At the r2SCAN+rVV10 level, the band of the O-H stretch of OH bonded to Zr (one mode per cell) at the reacting site after the step Zr-O-H* + HfCl4 → Zr-O-HfCl3* + HCl (earlier: ZrCl4 binds at O-H and loses Cl as HCl, then H2O replaces the grafted group's Cl with OH, releasing HCl (three times)) on α-cristobalite SiO2(101) with 4.9 single silanols per nm² (1.6 nm² cell) (remark: such values missed their lab check in r2SCAN+rVV10; the product may have lower forms) shows a harmonic wavenumber of 3845 cm-1, an anharmonic wavenumber (Morse estimate) of 3660 cm-1 and a harmonic wavenumber with D in place of H of 2801 cm-1.
According to r2SCAN+rVV10, the band of the symmetric Hf-O stretch of OH bonded to two Hf (mixed with the Hf-O stretch of OH bonded to Hf; one mode per cell) at the reacting site before the step O-H* + MoO2Cl2 → O-MoO2Cl* + HCl on a-HfO₂ with 6.7 surface OH sites per nm² (1.2 nm² cell) (remark: such values missed their lab check in r2SCAN+rVV10; one small patch, and a learned potential made the glass; less sure, as it couples to atoms that were held) has a harmonic wavenumber of 523 cm-1 and a harmonic wavenumber with D in place of H of 480 cm-1.
According to rev-vdW-DF2, the band of the antisymmetric deformation of SiH3 bonded to Si (2 modes per cell) at the reacting site after the step SiH3Cl(g) → SiH3* + Cl* (at the two atoms of one dimer (bare Si and bare Si)) on otherwise hydrogen-saturated 2×1 silicon (001) surface (2.4 nm² cell) (remark: the product may have lower forms) has a harmonic wavenumber (intensity-weighted mean) of 904 cm-1.
According to DFT (PBEsol), the band of the Si-O stretch of O bonded to Ga and Si (mixed with the Ga-O stretch of O bonded to Ga and Si; one mode per cell) at the reacting site after the step O-H* + SiMe3(NMe2) → O-SiMe3* + HNMe2 on a-InGaZnO₄ with 6.9 surface OH sites per nm² (1.2 nm² cell) (remark: such values missed their lab check in r2SCAN+rVV10; one small patch, and a learned potential made the glass; the product may have lower forms) has a harmonic wavenumber of 979 cm-1.
At the r2SCAN+rVV10 level, a gain peak (mostly the N-H stretch of NH bonded to two Si) in the infrared difference spectrum (after less before, reacting groups only, field normal to the surface, 20 cm-1 line width) of the step N-H* + HfCl4 → N-HfCl3* + HCl on NH₂/NH-terminated β-Si₃N₄(0001) (6.0 NH₂ nm⁻², 6.0 NH nm⁻²) (1.5 nm² cell) (remark: such values missed their lab check in r2SCAN+rVV10; the product may have lower forms) shows a harmonic wavenumber of 3521 cm-1.
According to DFT (PBEsol), the band of the umbrella of CH3 bonded to Si (one mode per cell) at the reacting site before the step SiMe3* → SiMe2* + Me* (earlier: SiMe3(NMe2) dissociates at its bond to NMe2) on bare ruthenium (0001) substrate (1.0 nm² cell) (remark: such values missed their lab check in r2SCAN+rVV10) has a harmonic wavenumber of 1174 cm-1.
At the r2SCAN meta-GGA level, a nearest-neighbor Cᵢ–Sn_C pair in carbon (C) (space group #227) (charge +1, Cs symmetry, local vibrational mode: the 3rd highest of 4 found about its light atoms, mostly of atoms other than the defect's C) (remark: the defect has a further local mode, which wasn't calculated) shows a harmonic wavenumber of 1412 cm-1.